[r2SCAN+rVV10] hexafluorobutadiene adsorbed on fluorinated bixbyite Y2O3(111), with 3.1 bridging F per nm², coverage 0.52 per nm², intact (remark: at best metastable, as a reacted form is lower in r2SCAN+rVV10): shortest bond from adsorbate F to surface Y = 2.38 angstrom, shortest bond from adsorbate C to surface Y = 2.55 angstrom, shortest bond from adsorbate C to surface O = 1.31 angstrom, largest C-C bond length change upon adsorption = 0.185 angstrom, largest change in d(C–F) from the free to the adsorbed molecule = 0.175 angstrom